r2SCAN+rVV10 gives the clean p(2×2)-reconstructed Si(100) surface with asymmetric (buckled) dimers after uptake of 6.8 HBr/nm² (1.18 nm² cell) (remark: a rebuilt layer, which a real surface needn't reach; from a provisional projection) a mean H-Si ICOHP for added hydrogen bonded to 1 Si of -6.17 eV and a mean H-Si bond order (ICOBI) for added H bonded to 1 Si of 0.91.